First-principles data

compound & symmetry & method & density of electronic states at ε$_F$ [per eV per atom] \\
\hline
MnFe2Ni9 & P4/mmm & r²SCAN & 0.46 \\
Sc2Rh4GaAl & P4/mmm & r²SCAN & 0.12 \\
MgNi2Ga2 & P-3m1 & r²SCAN & 0.43 \\
Ti$_3$AuO & Pm-3m & r²SCAN & 0.65 \\
Zr5TaRh6 & C2/m & r²SCAN & 0.45 \\
Sc$_2$PdPt$_2$Zn & Ibam & r²SCAN & 0.46 \\
ThNi & Pnma & r²SCAN & 0.80 \\
Tm2Ni3B6 & Cmmm & r²SCAN & 0.33 \\